At the PBEsol level, Sn3AlLu2O6 in C2/m (remark: without LO-TO splitting) shows a highest phonon wavenumber at q = 0 (without LO–TO splitting) of 579 1/cm.
According to N12, CaAc2O4 in I4/mmm (remark: without LO-TO splitting) has a highest phonon wavenumber at q = 0 (without LO–TO splitting) of 638 1/cm.
According to B3LYP, GaNaAs in C2/m (-3% biaxial strain in the (001) plane, other dimensions held) (remark: without LO-TO splitting) has a highest phonon wavenumber at q = 0 (without LO–TO splitting) of 278 1/cm.
At the HSE06 level, FePTe in P2_1/c (remark: without LO-TO splitting) shows a highest phonon wavenumber at q = 0 (without LO–TO splitting) of 442 1/cm.
At the MACE-MPA-0 (machine-learned potential) level, Au4Sr4As3P in Imm2 (-1% biaxial strain in the (001) plane) (remark: without LO-TO splitting) shows a highest phonon wavenumber at q = 0 (without LO–TO splitting) of 268 1/cm.
According to HISS, RbCsHOCl in P1 (-0.75% biaxial strain in the (001) plane) (remark: doubtful: the cell may not be fully relaxed; without LO-TO splitting) has a highest phonon wavenumber at q = 0 (without LO–TO splitting) of 3951 1/cm.
At the r2SCAN level, LiAlO2 (lithium metaaluminate) in I-42d (remark: without LO-TO splitting) shows a highest phonon wavenumber at q = 0 (without LO–TO splitting) of 773 1/cm.
At the r2SCAN level, Ga3In2As4Sb in I-4m2 (remark: without LO-TO splitting) shows a highest phonon wavenumber at q = 0 (without LO–TO splitting) of 257 1/cm.